DFT results

We ran DFT-r2SCAN on monoclinic Hf2ZrNiPd3As4 (No. 6) and found that its electrons per atom (filled shells, Pd 4d) is 9.2, its band centre from the Fermi level (filled shells, Pd 4d) is -3.93 eV, its electrons per atom (filled shells, As 4s) is 1.5, its band centre from the Fermi level (filled shells, As 4s) is -12.13 eV, its electrons per atom (filled shells, As 4p) is 3.7 and its band centre from the Fermi level (filled shells, As 4p) is -4.27 eV.
When C4H3CuI2N2 (P21/c) is calculated with r2SCAN+rVV10, the electrons per atom (filled shells, Cu 3d) is 9.7, the band centre from the valence band top (filled shells, Cu 3d) is -1.24 eV, the electrons per atom (filled shells, C 2p) is 2.3, the band centre from the valence band top (filled shells, C 2p) is -6.42 eV, the electrons per atom (filled shells, N 2p) is 3.2 and the band centre from the valence band top (filled shells, N 2p) is -6.17 eV.
When Ac2Ni2I (P-6m2) is calculated with r2SCAN+rVV10, the electrons per atom (filled shells, I 5p) is 5.2 and the band centre from the Fermi level (filled shells, I 5p) is -4.91 eV.
When monoclinic Cu2IrO5 (No. 15) is calculated with DFT-r2SCAN, the electrons per atom (filled shells, Cu 3d) is 9.1, the band centre from the Fermi level (filled shells, Cu 3d) is -3.00 eV, the electrons per atom (filled shells, Ir 5d) is 6.4, the band centre from the Fermi level (filled shells, Ir 5d) is -4.35 eV, the electrons per atom (filled shells, O 2p) is 4.9 and the band centre from the Fermi level (filled shells, O 2p) is -4.33 eV.
We ran DFT-r2SCAN on Ga4Al2O9 (P-3c1) and found that its electrons per atom (filled shells, Ga 4s) is 0.5, its band centre from the valence band top (filled shells, Ga 4s) is -5.58 eV, its electrons per atom (filled shells, Ga 4p) is 0.7, its band centre from the valence band top (filled shells, Ga 4p) is -3.51 eV, its electrons per atom (filled shells, Al 3p) is 0.6 and its band centre from the valence band top (filled shells, Al 3p) is -3.44 eV.
We ran r2SCAN+rVV10 on orthorhombic BaAg5Se4 (No. 71) and found that its electrons per atom (filled shells, Ag 4d) is 9.8, its band centre from the Fermi level (filled shells, Ag 4d) is -3.84 eV, its electrons per atom (filled shells, Ba 5p) is 6.0, its band centre from the Fermi level (filled shells, Ba 5p) is -12.69 eV, its electrons per atom (filled shells, Se 4p) is 5.0 and its band centre from the Fermi level (filled shells, Se 4p) is -2.78 eV.
We ran DFT-r2SCAN on orthorhombic Ho3Ag3Ga8 (No. 71) and found that its electrons per atom (filled shells, Ga 4p) is 2.3 and its band centre from the Fermi level (filled shells, Ga 4p) is -3.85 eV.
When hexagonal Er2Mn12P7 (No. 174) is calculated with DFT-r2SCAN, the electrons per atom (filled shells, Er 5d) is 2.5, the electrons per atom (filled shells, Mn 3d) is 5.8, the band centre from the Fermi level (filled shells, Mn 3d) is -2.75 eV, the electrons per atom (filled shells, P 3p) is 4.0 and the band centre from the Fermi level (filled shells, P 3p) is -4.83 eV.